Simulation summary

When Y₂AlSi (Pmc2₁, no. 26) is calculated with r²SCAN, the elastic tensor component C44 is 50.6 GPa, the elastic tensor component C55 is 78.1 GPa and the elastic tensor component C66 is 56.3 GPa. We ran r²SCAN on Ca₃In₂P₄ (C2/c, no. 15) and found that its shortest In–P distance is 2.54 Å and its shortest Ca–P distance is 2.86 Å.